crystal & space group & case & functional & result \\
\hline
2H-MoS2 & P63/mmc & - & r2SCAN + spin-orbit coupling & spin-splitting energy ΔE (VB) 0.00 meV; VB spin-splitting coefficient α 0.00 eV Å; SOC-induced conduction-band spin splitting 0.00 meV; spin-splitting parameter α of the conduction band 0.00 eV Å \\
tetragonal Ga$_4$Pd$_3$NiSr$_2$ & P$\bar{4}$m2 & - & r2SCAN & ⟨q$_{Bader}$⟩(Sr) 1.41 e; ⟨q$_{Bader}$⟩(Ni) -0.44 e; ⟨q$_{Bader}$⟩(Pd) -0.97 e; ⟨q$_{Bader}$⟩(Ga) 0.14 e \\
MgCu15Zn4 & P4/mmm & - & r2SCAN & formation enthalpy -0.07 eV/atom \\
orthorhombic HfAgSr$_2$S$_5$ & Cmc2$_1$ & - & r2SCAN & elastic stiffness C11 115 GPa; elastic stiffness C12 32.3 GPa; elastic stiffness C13 34.6 GPa; elastic stiffness C22 62.7 GPa; elastic stiffness C23 39.2 GPa; elastic stiffness C33 79.6 GPa \\
NbFe2B4 & Immm & - & r2SCAN & Im ε$_{inter}$ at ħω = 0.5 eV 57; Im ε$_{inter}$ at ħω = 0.75 eV 46; Im ε$_{inter}$ at ħω = 1 eV 34; Im ε$_{inter}$ at ħω = 1.25 eV 27; Im ε$_{inter}$ at ħω = 1.5 eV 25; Im ε$_{inter}$ at ħω = 2 eV 23 \\
monoclinic Ag$_3$RbTe$_2$ & C2/m & - & r2SCAN+rVV10 & bandgap pressure coefficient α$_P$ 2.4 meV/GPa; calculated change in band gap per unit volumetric strain -0.07 eV; calculated logarithmic volume derivative of the minimum direct bandgap -0.63 eV; bulk modulus 30.8 GPa \\
BaCo(CO3)F2 & P63 & - & HSE06 & calculated bandgap 5.05 eV \\
orthorhombic Al$_5$Cu$_3$La$_2$ & Ibam & - & r2SCAN & shear modulus μ 50.4 GPa; Young's modulus (Y) 127 GPa; Poisson's ratio 0.26; crystallographic density D$_x$ 5.22 g/cm³; bulk modulus 86.8 GPa; Ranganathan–Ostoja-Starzewski anisotropy index 0.49 \\
Ca2LuNbO6 & P21/c, no. 14 & - & HSE06 & calculated bandgap 5.01 eV \\
ScV2O4 & I41/amd & - & r2SCAN+U & formation enthalpy -2.90 eV/atom \\
orthorhombic SnPd$_6$Li$_5$ & Cmmm & Mössbauer hyperfine parameters of 119Sn & r2SCAN & Sn isomer shift δ (vs. CaSnO$_3$ or SnO$_2$) 1.51 mm/s; quadrupole splitting (QS) at the Sn site 0.06 mm/s; electric field gradient V$_{zz}$ at Sn -0.63 ×10²¹ V/m²; η of the EFG at Sn 0.93 \\
Cr8ZnAl3 & P4/mmm & - & r2SCAN & normalized volume derivative of the magnetic moment, (V/M)(dM/dV) 1.55; bulk modulus 110 GPa \\
cubic RhMgLiH$_6$ & P$\bar{4}$3m & - & HSE06 & calculated minimum direct band gap 4.44 eV; calculated energy gap including spin-orbit interaction 3.85 eV \\
monoclinic Nb$_8$Hf & C2/m & - & r2SCAN & formation enthalpy 0.02 eV/atom \\
triclinic Co$_3$Fe & P$\bar{1}$ & - & r2SCAN & closest Fe–Co contact distance 2.42 Å; smallest cobalt–cobalt separation d$_{min}$ 2.43 Å \\
orthorhombic Rh$_4$RuCo & Pmmm & - & r2SCAN & formation enthalpy 0.05 eV/atom \\
Zr12PdZn3 & P4/mmm & - & r2SCAN & reflectance at 450 nm 55 %; reflectance at 550 nm 63 %; reflectance at 633 nm 66 %; reflectance at 650 nm 66 % \\
orthorhombic Pt$_2$VTa & Cmmm & - & r2SCAN & total magnetic moment per atom 0.00 μB per atom \\
monoclinic WFrCl$_6$ & C2/c & - & r2SCAN+U+rVV10 & closest W–Cl contact distance 2.33 Å; closest Fr–Cl contact distance 3.58 Å \\
Na3NpO4 & Fmmm & - & r2SCAN+U & closest Np–O contact distance 1.97 Å; closest Na–O contact distance 2.37 Å \\
monoclinic CuPbRbS$_2$ & P2/c & - & r2SCAN+rVV10 & electron occupation of the 4p subshell per rubidium atom 6.0; barycentre of the filled part of the Rb 4p band referenced to the valence band edge E$_v$ -10.82 eV; electron occupation of the 6s subshell per lead atom 1.9; barycentre of the filled part of the Pb 6s band referenced to the valence band edge E$_v$ -7.42 eV; electron occupation of the 6p subshell per lead atom 1.7; electron occupation of the 3d subshell per copper atom 9.7 \\
rhombohedral Co$_2$Pr$_5$B$_6$ & R$\bar{3}$m & - & r2SCAN & formation enthalpy -0.39 eV/atom \\
tetragonal Pd$_9$Nb$_2$Y & I4/mmm & - & r2SCAN & Re ε$_r$ at 633 nm wavelength 13; dielectric loss factor ε″ at 633 nm wavelength 27 \\
La6Fe9Al5 & I4/mcm & - & r2SCAN & mean atomic volume 20.7 Å³ per atom \\
monoclinic HfGe$_2$F$_8$ & C2/m & - & r2SCAN+rVV10 & energy above hull (E$_{hull}$) 76 meV atom⁻¹; cohesive energy of the solid 5.00 eV/atom; crystallographic density D$_x$ 4.80 g/cm³; formation energy per atom including spin-orbit coupling -3.006 eV/atom \\
hexagonal Fe$_6$YAs$_4$ & P$\bar{6}$m2 & - & r2SCAN & formation enthalpy -0.26 eV/atom \\
rhombohedral Mn$_2$Ra$_3$O$_8$ & R$\bar{3}$m & - & r2SCAN+U shifted to the HSE06 gap & long-wavelength refractive index 2.00; ε$_∞$ 4.00; index of refraction at 589 nm 2.06; long-wavelength Δn 0.030; Δn at 589 nm 0.034; Abbe number V$_d$ 22 \\
orthorhombic ZrLiSbS$_4$ & Imma & - & r2SCAN shifted to the HSE06 gap & calculated absorption edge offset above E$_g$ 0.73 eV; threshold energy for direct absorption of 10 per micrometer 1.95 eV; direct absorption coefficient at 589 nm 22 per μm; η$_{max}$ of an ideal 0.5 μm thick solar cell (direct transitions only) 15.3 % \\
orthorhombic AlZnV$_6$ & Amm2 & - & r2SCAN & shear modulus μ 64.7 GPa; Young's modulus (Y) 167 GPa; Poisson's ratio 0.30; crystallographic density D$_x$ 5.91 g/cm³; bulk modulus 136 GPa; Ranganathan–Ostoja-Starzewski anisotropy index 1.0 \\
trigonal SrBa$_3$Ge$_2$O$_8$ & P$\bar{3}$m1 & - & r2SCAN & K/G 2.64; longitudinal elastic wave velocity (v$_l$) 4.55 km s⁻¹; transverse acoustic velocity 2.28 km s⁻¹; average acoustic velocity 2.56 km s⁻¹; θ$_{Debye}$ 297 K; lower limit of lattice thermal conductivity 0.77 W m⁻¹ K⁻¹ \\
monoclinic Yb$_2$TiB$_2$O$_6$ & C2/m & - & r2SCAN+U & energy above hull (E$_{hull}$) 135 meV atom⁻¹; crystallographic density D$_x$ 7.11 g/cm³; formation energy per atom including spin-orbit coupling -2.927 eV/atom \\
cubic perovskite NpBaO$_3$ & - & - & r2SCAN & closest Np–O contact distance 2.22 Å; closest Ba–O contact distance 3.14 Å \\